formula & symmetry & case & theory & volume per atom [Å^3/atom] \\
\hline
FeGaGe & I4mm, tetragonal & - & r2SCAN & 13.6 \\
Sc7Hf28PN35 & R3, rhombohedral & spin-paired calculation & r2SCAN & 11.7 \\